Calculated properties

We ran r2SCAN with semicore states on an O atom (bonded to 4 In at 2.07 to 2.46 Å) in amorphous In-Ga-O with In:Ga = 2:1 (undefected host, quenched structure no. 7) (remark: such values missed their lab check; a learned potential made the glass) and found that its nuclear quadrupole coupling constant C_Q of ¹⁷O is 1.99 MHz.